Computed values

Compound, Symmetry, Case, Method, Remark, Result
strontium aluminum zirconium oxide SrAl2ZrO6, P4/mmm, external pressure of 6 GPa, PBE, -, direction-averaged hole mass m_h (harmonic mean) 0.757 m_e
indium gallium aluminum arsenide InGa2Al2As5, I-4m2, +1% (001) biaxial strain, PBE+D3(BJ), -, direction-averaged hole mass m_h (harmonic mean) 0.119 m_e; total energy per atom referenced to zero strain 1.429 meV/atom; mean in-plane stress (negative in compression) 0.963 GPa
strontium magnesium tungsten oxide Sr2MgWO6, P4/mcc, -, PBEsol, doubtful, direction-averaged hole mass m_h (harmonic mean) 1.369 m_e
cesium magnesium bromide CsMgBr3, P63/mmc, -, PBE+D3(BJ), -, direction-averaged hole mass m_h (harmonic mean) 1.330 m_e